With RPBE//r2SCAN+rVV10, we obtain for the reaction SiH3* + H* → SiH2* + H2(g) (elimination from an adsorbed fragment; the group's H leaves with the other site's H, and its Si atom bonds to that site) at an atom of a step's edge and a top atom bonded to it (Si-SiH3 and C-H) on otherwise H-terminated 4H-SiC(000-1) with bilayer steps (cell cross-section 2.62 nm² parallel to the surface) (remark: not checked against measurements) a reaction energy including product desorption of 1.80 eV, a reaction energy, final state = products on the surface before desorption of 1.83 eV and an E_des (product) of -0.03 eV.
Calculations on the reaction SiH(NMe2)3 → Si(NMe2)3* + H* (SiH(NMe2)3 = tris(dimethylamino)silane) on Ru (0001), bare (cell footprint 1.01 nm²) with rev-vdW-DF2//r2SCAN+rVV10 (remark: not checked against measurements) yield an energy of the adsorbed products relative to the separated reactants of -3.20 eV.
Calculations on the reaction O-H* + Hf(NMe2)4 → O-Hf(NMe2)3* + HNMe2 (Hf(NMe2)4 = tetrakis(dimethylamido)hafnium) at a full inhibitor layer of hexanethiol (bound by HexSH + OH* → C6H13S* + H2O; 4.2 per nm²), less one molecule per cell, on amorphous HfO2 with 6.7×10¹⁴ OH/cm² (cell footprint 1.19 nm²) with ωB97M-V//r2SCAN+rVV10 (remark: not checked against measurements; one patch of a glass that a learned potential made; the separated products may be too high) yield an energy of the separated products relative to the separated reactants of -0.03 eV.
With rev-vdW-DF2, we obtain for the surface reaction Mo(CH2CHCHCH2)3_ads → Mo(CH2CHCHCH2)2_ads + CH2CHCHCH2_ads over Mo(110) (remark: this method puts whole depositions too far uphill) a reaction energy relative to isolated adsorbed species, without coadsorbate interactions of -0.90 eV.
With optB88-vdW//r2SCAN+rVV10, we obtain for the reaction OH* + BuSH → SBu* + H2O (BuSH = butanethiol) on native copper oxide modeled as Cu2O(100) with 5.6 bridging OH nm⁻² (cell footprint 1.43 nm²) (remark: not checked against measurements) an energy of the separated products relative to the separated reactants of -1.21 eV.
Calculations on the reaction NbF5* + SiI3* → NbF4* + SiFI3* on Si-terminated NbSi2(10-12) with RPBE//rev-vdW-DF2 (remark: this method puts whole depositions too far uphill) yield a reaction energy relative to isolated adsorbed species, without coadsorbate interactions of -0.46 eV.
With optB88-vdW//r2SCAN+rVV10, we obtain for the reaction MoO2Cl2 → MoO2Cl* + Cl* (opening one of the surface's Si-Si bonds) on 2×1-reconstructed Si(100) with both atoms of each dimer terminated by one H apiece (cell footprint 1.18 nm²) (remark: not checked against measurements; other bonds change too) an energy of the adsorbed products relative to the separated reactants of -0.14 eV.
Calculations on the reaction O-H* + Ru(cymene)(chd) → O-Ru(chd)(cymene·H)* (Ru(cymene)(chd) = (1,3-cyclohexadiene)(p-cymene)ruthenium) at a full inhibitor layer of acetic acid (bound by AcOH + OH* → C2H3O2* + H2O; 3.4 per nm²), less one molecule per cell, on amorphous SiO2 with 4.1×10¹⁴ OH/cm² (cell footprint 1.45 nm²) with rev-vdW-DF2//r2SCAN+rVV10 (remark: not checked against measurements; one patch of a glass that a learned potential made; the slab has a lower form) yield an energy of the adsorbed products relative to the separated reactants of 0.19 eV.
With r2SCAN+rVV10//rev-vdW-DF2, we obtain for the reaction AlH(CH3)2* + TaF5* → AlH(CH3)2F* + TaF4* on Al-terminated Al3Ta(110) (remark: this method puts whole depositions too far uphill) a reaction energy relative to isolated adsorbed species, without coadsorbate interactions of -0.14 eV.
With rev-vdW-DF2, we obtain for the reaction Ir(acac)(CO)2* + O* → Ir(acac)(CO)* + CO2* on Ir(211) (acac: acetylacetonate) (remark: this method puts whole depositions too far uphill) a reaction energy relative to isolated adsorbed species, without coadsorbate interactions of 0.69 eV.
With optB88-vdW//rev-vdW-DF2, we obtain for *BH2N(C(CH3)(NCH3))(CH3) → *Me-amd + *BH2 over Cu(111) (Me-amd: N,N'-dimethylacetamidinate) (remark: not checked against measurements) a reaction energy relative to isolated adsorbed species, without coadsorbate interactions of 1.08 eV.
With rev-vdW-DF2//r2SCAN+rVV10, we obtain for the reaction [C2H5O]* + Ru(tmm)(CO)3 → [C2H5O]Ru(tmm)(CO)2* + CO (Ru(tmm)(CO)3 = tricarbonyl(trimethylenemethane)ruthenium) at a full inhibitor layer of ethanol (bound by EtOH + OH* → C2H5O* + H2O; 4.7 per nm²), less one molecule per cell, on amorphous Ta2O5 with 4.7×10¹⁴ OH/cm² (cell footprint 1.27 nm²) (remark: not checked against measurements; one patch of a glass that a learned potential made; the slab has a lower form) an energy of the adsorbed products relative to the separated reactants of 1.02 eV and an energy of the separated products relative to the separated reactants of 1.16 eV.